crystal & system & functional & enthalpy relative to the P31c structure [meV/atom] \\
\hline
spinel Si$_3$N$_4$ & at a pressure of 1.5 GPa & GFN1-xTB (tight binding) & 8.340 \\